First-principles data

compound  system  method  remark  result
free-standing (001) slab of polar orthorhombic (Pca21) ZrO2 with 4 cation layers  polar axis [001], positive face: F⁻ added, negative face: O → F, 1 each per 27 Å²  HSE06 on r2SCAN+rVV10 geometries  not checked against measurements; the k-mesh can miss a band edge  electron affinity (from the bulk band edge, polarization's positive face) 1.99 eV; electron affinity (from the bulk band edge, polarization's negative face) 3.14 eV
isolated slab with 16 metal-atom layers built from bulk P42/nmc Hf0.5Zr0.5O2 in the (112) orientation  Miller indices referred to a 3.6 × 3.6 × 5.2 Å cell, alternating Hf and Zr planes, clean surface  one-shot HSE06 on r2SCAN+rVV10 orbitals and geometries  not checked against measurements; it may have no barrier to the lower form; only metastable; the k-mesh can miss a band edge  electron affinity (from the bulk band edge, mean of both faces) 1.92 eV
isolated slab with 6 metal-atom layers built from bulk P21/c HfO2 in the (001) orientation  H2O coverage of 4 per 26 Å² on each side  one-shot HSE06 on r2SCAN+rVV10 orbitals and geometries  not checked against measurements; some molecules are loosely bound and turn easily; sensitive to the arrangement of H; the k-mesh can miss a band edge  electron affinity (from the bulk band edge, mean of both faces) 1.71 eV